DFT results

Within PET-OMAD-S (machine-learned potential), SbInSe2 (Cm, No. 8) is found to have a bulk elastic modulus of 38 GPa.

ScMo2Al4 (I4/mmm, No. 139) was studied in PBEsol, where its bulk elastic modulus equals 144 GPa.

Within PET-OMat-S (machine-learned potential), V4FeNi (P4/mmm, No. 123) is found to have a bulk elastic modulus of 187 GPa.

LaCoPt2Al2 (Cccm, No. 66) was studied in PBEsol, where its bulk elastic modulus equals 151 GPa.

Cs3In2I5 (C2/m, No. 12) was studied in PBEsol, where its bulk elastic modulus equals 12 GPa.

CdAs2 (I4122, No. 98) was studied in PBEsol, where its bulk elastic modulus equals 45 GPa.

Sr2ZrSnO6 (C2/m) was studied in PBEsol, where its bulk elastic modulus equals 158 GPa.

MgPd2Ga (P4/mmm, No. 123) was studied in PBEsol, where its bulk elastic modulus equals 137 GPa.

Within PET-MAD-S 1.6 (machine-learned potential), Rb2ZnH4 (I4/mmm) is found to have a bulk elastic modulus of 20 GPa.

Mg3Hg4S5Se2 (R3m, No. 160) was studied in PBEsol, where its bulk elastic modulus equals 56 GPa.

Within MACE-MPA-0 (machine-learned potential), Cd2Mg3ZnS6 (P1, No. 1) is found to have a bulk elastic modulus of 56 GPa.

La2CoRh2Ni (C2/m) was studied in PBEsol, where its bulk elastic modulus equals 140 GPa.